Simulation summary

amorphous InGaZnO4 with a low mass density of 5.53 g cm⁻³, Zn atom (bonded to 4 O; 3.45 Å from the defect) at an O vacancy holding one H (charge +1; as H on metal; the missing O was bonded to 1 Ga and 2 Zn; nearest metals Ga at 1.7 Å, Zn at 1.8 Å, Zn at 2.4 Å, Zn at 3.3 Å and Zn at 3.4 Å) by r²SCAN (remark: such values missed their lab check; a learned potential made the glass) -> ⁶⁷Zn quadrupolar coupling constant C_Q 32.2 MHz, quadrupolar asymmetry parameter ηQ 0.15
In-Zn-O in the amorphous phase (In:Zn at. ratio 1:3), Zn atom (bonded to 4 O; 2.78 Å from the defect) at an O vacancy holding two H (charge +2; as one H on metal and a hydroxyl; the missing O was bonded to 3 In and 1 Zn; nearest metals Zn at 2.1 Å, In at 2.1 Å, In at 2.2 Å, In at 2.7 Å and Zn at 2.8 Å) by r²SCAN (remark: such values missed their lab check; a learned potential made the glass) -> ⁶⁷Zn quadrupolar coupling constant C_Q 24.7 MHz, quadrupolar asymmetry parameter ηQ 0.67